At the PBEsol level, iron at the manganese position in cadmium manganese mercury telluride (Cd2MnHgTe4) (Pmm2, No. 25) (1 in 4) shows a net spin magnetization integrated over the cell of 1 Bohr magnetons and a max. atomic spin moment ms of 4.200 Bohr magnetons.